Computed values

H interstitial in amorphous In-Ga-Zn-O (In:Ga:Zn = 3:2:1), simulation cell of 174 atoms, sample ID 7 | HSE06 (relaxed in HSE06) (remark: a learned potential made the glass; not checked against measurements; the RPA puts such levels lower in energy) | conduction band minimum minus the (+1/-1) transition level from the lowest formation energy over sites in each charge state (only the hydride included for -1) -1.09 eV | (+1/-1) charge transition level below the conduction band minimum, between the most stable site of each charge state -0.60 eV
substitutional nitrogen impurity (N_O) in an amorphous oxide of In and Zn in the atomic ratio 5:1, site: O, original bond lengths: O–Zn 1.97 and 2.01 Å, O–In 2.16 and 2.18 Å | HSE06 (remark: a learned potential made the glass; not checked against measurements, and a related check on crystals missed; a single hole may be bound too weakly; one site in one model) | E_CBM - E(0/+1) 0.09 eV | E_CBM - E(-1/0) 0.55 eV | E(0/+1) - E_VBM 1.70 eV | E(-1/0) - E_VBM 1.24 eV
substitutional nitrogen impurity (N_O) in an amorphous oxide of In and Ga in the atomic ratio 2:1, O site, original bond lengths Ga–O 1.85 Å, In–O 2.17 Å, In–O 2.18 Å, Ga–O 2.23 Å | DD-PBE0 (remark: a learned potential made the glass; not checked against measurements, and a related check on crystals missed; one site in one model) | E_CBM - E(-1/+1) 0.96 eV | E(-1/+1) - E_VBM 2.14 eV
single N-for-O substitution in an amorphous oxide with cation composition In:Ga:Zn = 1:1:2, fourfold O site in the pristine host, with Ga at 1.88 Å and Zn at 2.02, 2.07 and 2.08 Å | DD-PBE0 (remark: a learned potential made the glass; not checked against measurements, and a related check on crystals missed; a single hole may be bound too weakly; one site in one model; may include the glass's own relaxation; includes a lasting rearrangement of the glass) | E_CBM - E(-1/0) 2.02 eV | E(-1/0) - E_VBM 1.55 eV
N on O's site in amorphous In-Ga-Zn oxide (In:Ga:Zn = 1:4:1), at an O site originally bonded to Ga at 1.87 Å, Ga at 2.10 Å, In at 2.18 Å | HSE06 (relaxed in HSE06) (remark: a learned potential made the glass; not checked against measurements, and a related check on crystals missed; one site in one model) | E_CBM - E(0/+1) 1.56 eV | E_CBM - E(-1/0) 0.38 eV | E(-1/+1) - E_VBM 1.93 eV | E(0/+1) - E_VBM 1.34 eV | E(-1/0) - E_VBM 2.52 eV
H interstitial in amorphous In-Ga-Zn-O (In:Ga:Zn = 2:2:1), simulation cell of 168 atoms, sample ID 6 | DD-PBE0 (remark: a learned potential made the glass; not checked against measurements) | conduction band minimum minus the (+1/-1) transition level from the lowest formation energy over sites in each charge state (only the hydride included for -1) -0.35 eV | (+1/-1) charge transition level below the conduction band minimum, between the most stable site of each charge state -0.12 eV
single N-for-O substitution in an amorphous oxide with cation composition In:Ga:Zn = 4:2:3, O site, defect-free cell: d(O–Ga) = 1.88 Å, d(O–Zn) = 2.05, 2.06 Å, d(O–In) = 2.41 Å | HSE06 (remark: a learned potential made the glass; not checked against measurements, and a related check on crystals missed; a single hole may be bound too weakly; one site in one model) | E_CBM - E(0/+1) 0.80 eV | E_CBM - E(-1/0) 1.43 eV | E(0/+1) - E_VBM 1.57 eV | E(-1/0) - E_VBM 0.93 eV
single O₂ molecule in an interstitial position in low-density (5.24 g/cm³) amorphous InGaZnO₄, next to a void, where at charge 0 it settles as molecular O₂ in the triplet state, both O atoms lacking bonds to metal cations | r2SCAN (remark: a learned potential made the glass; not checked against measurements, and a related check on crystals missed; one site in one model; includes a lasting rearrangement of the glass) | E_CBM - E(-2/0) 0.29 eV | E_CBM - E(-1/0) 0.39 eV | E_CBM - E(-2/-1) 0.19 eV
O interstitial in amorphous In-Ga-Zn-O (In:Ga:Zn = 10:1:1), site relaxing to a peroxide at q = 0, d(O–In) = 2.12 Å and d(O–Ga) = 2.15 Å on the first O, d(O–In) = 2.17, 2.18 Å on the second | HSE06 (relaxed in HSE06) (remark: a learned potential made the glass; not checked against measurements, and a related check on crystals missed; one site in one model; a lower form of another sort isn't counted) | E_CBM - E(-1/0) 0.33 eV | E_CBM - E(-2/-1) 1.00 eV | E(-1/0) - E_VBM 1.78 eV | E(-2/-1) - E_VBM 1.12 eV
O interstitial in amorphous In-Ga-Zn-O (In:Ga:Zn = 1:3:6), at a site where it rests at charge 0 as a peroxide ion, with O bonded to Ga at 1.92 Å, Zn at 2.02 Å, and O bonded to Zn at 2.05 Å, Zn at 2.06 Å, In at 2.65 Å | r2SCAN (remark: a learned potential made the glass; not checked against measurements, and a related check on crystals missed; the RPA puts such levels lower in energy; one site in one model) | E_CBM - E(-2/0) 0.91 eV
hydrogen interstitial (H_i) in amorphous In-Ga oxide with In:Ga = 1:1, sample mean | HSE06 (relaxed in HSE06) (remark: a learned potential made the glass; not checked against measurements; the RPA puts such levels lower in energy; some of its traps are shallow in r2SCAN, and may ionise in a larger cell) | (+1/-1) charge transition level below the conduction band minimum, between the most stable site of each charge state -0.66 eV
interstitial H in amorphous In-Ga oxide (In:Ga = 3:1), 180-atom sample no. 8 | HISS (remark: a learned potential made the glass; not checked against measurements) | conduction band minimum minus the (+1/-1) transition level from the lowest formation energy over sites in each charge state (only the hydride included for -1) -1.11 eV | (+1/-1) charge transition level below the conduction band minimum, between the most stable site of each charge state -0.53 eV